a-InGaZnO4 surface at a coverage of 6.9 OH/nm², band of the bend of OH bonded to Ga and In (one mode per cell) at the reacting site before the step O-Si(SiCl3)Cl2* + H2O → O-Si(SiCl3)Cl(OH)* + HCl (earlier: Si2Cl6 binds at O-H and loses Cl as HCl; SiCl3 = trichlorosilyl), 1.2 nm² surface cell by PBEsol (remark: not checked against measurements; one small patch, and a learned potential made the glass) → infrared intensity (per cell, field normal to the surface) 0.3 km/mol